Simulation summary

A Zn atom (bonded to 5 O and 1 H; to 5 O without the defect; 1.71 Å from the defect) at interstitial H (charge -1; as H on metal; nearest metals Zn at 1.6 Å, Zn at 1.7 Å, Zn at 2.7 Å, Zn at 2.9 Å and Zn at 3.0 Å) in amorphous Ga-Zn oxide (Ga:Zn = 1:5) was studied in r2SCAN (remark: not checked against measurements; a learned potential made the glass; usually not the lowest form at this charge; includes a lasting rearrangement of the glass; without the cell's charged background, about 0.2 eV higher per unit of positive charge; with the core hole its sign may differ), where its initial-state Zn 1s core-level binding energy shift relative to the Zn average in the defect-free film equals -0.09 eV and its initial-state chemical shift of the Zn 1s XPS binding energy from the same atom's defect-free value equals -0.02 eV.

A Zn atom (bonded to 5 O; to 4 O without the defect; 3.54 Å from the defect) at interstitial H (charge -1; as H on metal; nearest metals Ga at 1.6 Å, Zn at 2.1 Å, Ga at 2.9 Å, Zn at 3.0 Å and Zn at 3.3 Å) in gallium zinc oxide (amorphous, 1 Ga per 1 Zn) was studied in r2SCAN (remark: not checked against measurements; a learned potential made the glass; usually not the lowest form at this charge; without the cell's charged background, about 0.2 eV higher per unit of positive charge; with the core hole its sign may differ), where its initial-state Zn 1s core-level binding energy shift relative to the Zn average in the defect-free film equals -0.75 eV and its initial-state chemical shift of the Zn 1s XPS binding energy from the same atom's defect-free value equals -0.52 eV.